DFT results

1. MgPbSe2 (space group P-3m1, trigonal): PET-OMAD-S (machine-learned potential) formation energy -0.84 eV/atom
2. MgO4Zn3 (space group Cmmm, orthorhombic), -0.8% uniaxial strain along [100]: DFT (r2SCAN) longest distance from O to its first shell of neighbours 2.161 Å, mean transverse strain 0.240 %
3. AsGeSb3SiZn2 (space group P1, triclinic): DFT (PBEsol) shear modulus (Hill average) 31.92 GPa, Young's modulus (Hill average) 80.82 GPa, highest zone-centre vibration of the computed cell 349.1 cm⁻¹, energy of mixing from Zn2GeSiAs4 and Zn2GeSiSb4 in the I-4 structure 11.93 meV/atom, Poisson's ratio (Hill average) 0.266, longitudinal speed of sound in a polycrystal 4.324 km/s
4. Br2HgI2Ti2 (space group C2/m, monoclinic): DFT (r2SCAN) (remark: doubtful: the gap is so narrow that the bands may be inverted) hole mass (harmonic mean over directions) 1.845 m_e
5. FNdS (space group Cmme, orthorhombic): SevenNet-0 (machine-learned potential) formation energy -3.00 eV/atom
6. AuCo2Hf (space group P4/mmm, tetragonal): PET-OMat-S (machine-learned potential) shear modulus (Hill average) 90.09 GPa, Young's modulus (Hill average) 229.7 GPa, elastic constant C11 265.4 GPa, elastic constant C12 114.4 GPa, elastic constant C13 130.3 GPa, elastic constant C33 247.8 GPa
7. Al2In3NSb4 (space group R3m, rhombohedral): DFT (r2SCAN) density of states within about 0.2 eV of the Fermi level 0.129 states/eV per atom
8. AsBi3GaIn3 (space group R3m, rhombohedral): PET-OMat-S (machine-learned potential) shear modulus (Hill average) 14.55 GPa, Young's modulus (Hill average) 38.13 GPa, elastic constant C11 56.19 GPa, elastic constant C12 24.43 GPa, elastic constant C13 18.91 GPa, elastic constant C33 63.94 GPa